DFT results

Cu (space group Fm-3m), cleavage through a sheet of Ta on Cu sites in the (111) plane, 4.52 Ta per nm² or 1 per 4 primitive cells of the plane, neutral cell, cut between atomic planes 2.06 Å apart / DFT-r2SCAN / traction (at a rigid opening of 2.2 Å) 3.79 GPa
Al (space group Fm-3m, no. 225), (111) cleavage through a layer of substitutional Mo on Al sites, molybdenum sheet concentration 3.63/nm², equivalent to 1 in every 4 primitive planar cells, neutral supercell, split at an interlayer distance of 2.30 Å / DFT-r2SCAN / traction (at a rigid opening of 2.2 Å) 2.91 GPa
Ru (space group P63/mmc), cleavage on the (01-12) plane, cut between atomic planes 0.53 Å apart / DFT-r2SCAN / traction (at a rigid opening of 0.15 Å) 25.0 GPa / traction (at a rigid opening of 0.3 Å) 37.6 GPa / traction (at a rigid opening of 0.45 Å) 42.4 GPa / traction (at a rigid opening of 0.53 Å) 43.0 GPa / traction (at a rigid opening of 0.6 Å) 42.7 GPa / traction (at a rigid opening of 0.8 Å) 39.7 GPa
Si (space group Fd-3m), cleavage through a sheet of interstitial H in the (111) plane, 3.9 H per nm² or 1 per 2 primitive cells of the plane, neutral cell, cut between atomic planes 2.36 Å apart / DFT-r2SCAN / traction (at a rigid opening of 0.25 Å) 11.5 GPa / traction (at a rigid opening of 0.45 Å) 12.9 GPa / traction (at a rigid opening of 0.65 Å) 12.3 GPa / traction (at a rigid opening of 0.9 Å) 10.7 GPa / traction (at a rigid opening of 1.4 Å) 6.99 GPa / traction (at a rigid opening of 2.2 Å) 1.37 GPa
Co (space group P63/mmc), cleavage through a sheet of Ru on Co sites in the (0001) plane, 4.78 Ru per nm² or 1 per 4 primitive cells of the plane, neutral cell, cut between atomic planes 1.98 Å apart / DFT-PBEsol / traction (at a rigid opening of 0.25 Å) 28.1 GPa / traction (at a rigid opening of 0.45 Å) 35.5 GPa / traction (at a rigid opening of 0.54 Å) 36.0 GPa / traction (at a rigid opening of 0.65 Å) 35.4 GPa / traction (at a rigid opening of 0.9 Å) 30.6 GPa / traction (at a rigid opening of 1.4 Å) 18.1 GPa
RuAl (space group Pm-3m, no. 221), cleavage along the (310) plane, both surfaces Ru–Al terminated, initial interplanar distance 0.94 Å at the cleavage plane / DFT-r2SCAN (remark: r2SCAN probably overstates the clean faces' magnetism) / traction (at a rigid opening of 1.4 Å) 22.2 GPa / traction (at a rigid opening of 1.9 Å) 13.2 GPa / traction (at a rigid opening of 2.6 Å) 5.79 GPa / traction (at a rigid opening of 3.6 Å) 1.59 GPa